bulk SiGe (F-43m) in which 1.56% of the germanium sites are occupied by sulfur (impurity density 3.7×10²⁰ cm⁻³), ordered alloy at its undoped r2SCAN lattice constants, regularly spaced neutral dopants with local -43m symmetry, without spin-orbit effects; LAK on r²SCAN geometries (remark: not checked against measurements); theoretical band gap of the undoped host 1.111 eV
zinc-blende SiC (3C, F-43m) containing 7.6×10²⁰ Tl atoms/cm³ in place of 1.56% of the Si atoms, neutral dopants in a periodic supercell, undoped r2SCAN lattice parameters, without SOC; TASK on r²SCAN geometries (remark: not checked against measurements); theoretical band gap of the undoped host 1.990 eV
As-doped InGaZnO4 (R3m, 11.1% of Zn sites substituted, 1.4×10²¹ cm⁻³), crystal with separate Ga and Zn layers, periodic neutral impurities, cell held at the host r2SCAN lattice, point group 1 at the dopant, SOC neglected; DFT-r2SCAN (remark: not checked against measurements); theoretical band gap of the undoped host 1.749 eV
4H-SiC (P63mc) with Tl on 2.78% of the C sites (1.3×10²¹ cm⁻³), periodic array of neutral dopants, site beside 4 Si (hexagonal), at the undoped r2SCAN lattice, site symmetry 3m, no spin-orbit coupling; HSE06 on r²SCAN geometries (remark: not checked against measurements); theoretical band gap of the undoped host 3.137 eV
heavily germanium-doped InAlP2 (P-4m2) with 12.5% aluminum-site substitution (1.4×10²¹ cm⁻³), ordered alloy, periodic dopants in charge state q = 0, undoped lattice parameters from r2SCAN, w/o SOC; HSE06 on r²SCAN geometries (remark: not checked against measurements); theoretical band gap of the undoped host 2.265 eV
2H-WSe2 (P63/mmc) with Sn on 4.17% of the W sites (6.7×10²⁰ cm⁻³), bulk layered crystal, periodic array of neutral dopants, at the undoped r2SCAN+rVV10 lattice, site symmetry -6m2, no spin-orbit coupling; r²SCAN on r²SCAN+rVV10 geometries (remark: not checked against measurements); theoretical band gap of the undoped host 1.136 eV
bulk InAs (F-43m) in which 1.56% of the indium sites are occupied by mercury (impurity density 2.8×10²⁰ cm⁻³), without spin-orbit coupling, r2SCAN+rVV10 cell size and shape kept as before doping, periodically spaced neutral dopants; LAK on r²SCAN geometries (remark: not checked against measurements); theoretical band gap of the undoped host 0.589 eV
2H-MoSe2 (P63/mmc) substitutionally doped with nitrogen to 3.2×10²⁰ cm⁻³ (1% of the selenium sites), neutral dopants periodically arranged in the layered bulk, cell fixed to the undoped r2SCAN+rVV10 one, spin-orbit interaction omitted; LAK on r²SCAN+rVV10 geometries (remark: not checked against measurements); theoretical band gap of the undoped host 1.063 eV